Computed values

VWCo2Ge2 in Pmn21 by HSE06 → average DOS within approximately ±0.4 eV of the Fermi level 0.344 states/eV per atom, excess enthalpy over a mechanical mixture of Pnma VCoGe and Pnma WCoGe -13.31 meV atom⁻¹
cubic Nb₆MoRu in Pm-3 by OFR2 → average DOS within approximately ±0.4 eV of the Fermi level 1.004 states/eV per atom
monoclinic Fe₃Sn₄ in C2/m, neutral tin vacancy defect (site 1 of 2), 28 atoms/cell by HSE06 → average DOS within approximately ±0.4 eV of the Fermi level 0.318 states/eV per atom, spin polarization near the Fermi level -0.19 %, M_tot per cell 0.458 Bohr magnetons, maximum local spin moment 3.009 Bohr magnetons
InBi in P4/nmm, Hf substituting for In, 1 in 16 by HSE06 → average DOS within approximately ±0.4 eV of the Fermi level 0.233 states/eV per atom